First-principles data

Within DFT (PBEsol), a film with its surfaces parallel to the (010) planes of strontium tungstate (about 12 Å thick (on the ordered crystal's own axes)) is found to have an E_vac − E_VBM of 6.9 eV.
Within DFT (PBEsol), a neutral interstitial hydrogen atom (H_i) in trigonal LaCrP2O8 (P-3) (36-atom cell, from the pure elements) is found to have a formation energy E_f of 1.7 eV.
cubic InCuSb (F-43m) was studied in DFT (PBEsol), where its mean atomic volume equals 22 Å^3/atom.
Within MS-PBEl, TaNb2Se3 (R32) is found to have a mean atomic volume of 17 Å^3/atom.